Simulation summary

Formula & Space group & Case & Theory & Energy relative to the Imm2 order with 29% unlike pairs [meV/atom] \\
\hline
Hg$_5$S$_2$Se$_2$Te & I$\bar{4}$m2, tetragonal & Imm2-ordered, unlike-pair fraction 57% & Stillinger-Weber (force field) & 0.350 \\
Sn$_2$Si$_5$Ge$_7$ & Imm2, orthorhombic & Imm2-ordered, unlike-pair fraction 48% & DFT (r2SCAN) & -5.971 \\